First-principles data

compound	space group	case	theory	remark	net spin moment [Bohr magnetons per atom]
ZrWCoSi2	I-4m2	(100) surface, 5.6 Å film	PBEsol	-	0.1
FeCoPd₂As₂	P4̄m2	-	BLYP	-	0.1
Cu₄MnSe₄	I4̄2m	(001) facet, 22.2 Å film	HSE06	-	0.3
Ir₂CoPt	P4mm	(110) facet, 5.7 Å film	r²SCAN	doubtful	0.6
Ti3FeIr2	P4/mmm	(110) surface, 8.2 Å film	r2SCAN+rVV10	doubtful	0.2
Cs₂NaMnH₆	P3̄m1	(112̄0) facet, 9.3 Å film	r2SCAN+rVV10	-	0.2
LaIrSbO₆	P312	(112̄0) facet, 7.9 Å film	r²SCAN	-	0.1
VRu	-	(110) thin film, about 8 Å thick, with Fe for the outermost Ru	r²SCAN	doubtful	0.1
InMnVF₆	P312	-	PBEsol	-	0.8
Ir₂Co₃	I4/mmm	(110) facet, 3.7 Å film	HSE06	-	1.7
MnSi2	I4/mmm	(001) surface, 3.7 Å film	BLYP+SOC	-	1.0
YCoSb₂	P4/nmm	-	HSEsol	-	0.4
SrCuMnTe₃	P2₁/m	(001) facet, 9.0 Å film	r2SCAN+rVV10	-	0.7
RuCo₂Rh₆	Immm	-	PBEsol	-	0.1
KMnSbI₆	P312	-	PBEsol	-	0.6
CoCu₆	R3̄	-	HSE06	-	0.3
SrFeO₆I	P312	(112̄0) facet, 7.8 Å film	HISS	not the ground state	0.4
VMn₂Zn	P4/mmm	(110) facet, 6.2 Å film	r²SCAN	doubtful	1.2
MnCoSn₄	I422	-	LDA	-	0.4
Fe	-	(0001) thin film, about 8 Å thick	LDA	-	0.3
Hf₄Zr₄Ir₄CoNi₃	P4̄3m	-	r²SCAN	-	0.1
La₃Co₃Bi	P6₃/m	(0001) facet, 4.2 Å film	r²SCAN	-	0.0
FeNi₅	P4/mmm	-	r²SCAN	-	1.1
Ru₄Ir₃RhCo₂	C2	-	PBEsol	-	0.1
Mn2Ga2Ge	P-3m1	(10-10) surface, 7.1 Å film	r²SCAN	-	1.4
Mn₅Co	Cmmm	-	PBEsol	doubtful	0.0
Co4CuGa5	P4/mmm	(110) surface, 8.0 Å film	r²SCAN	-	0.3
Hf4Fe	I4/m	(100) surface, 3.8 Å film	PBEsol	-	0.0
GdNi₄As₂	P4₂/mnm	(100) facet, 7.2 Å film	HSE06	-	1.4
Co3PtNi3	P63/m	(0001) surface, 8.2 Å film	HSE06	-	1.4
TlNiGaF₆	P312	(112̄0) facet, 10.4 Å film	r2SCAN+rVV10	-	0.2
Cs₂Fe₄Sb₃P	Amm2	-	PBEsol	-	0.3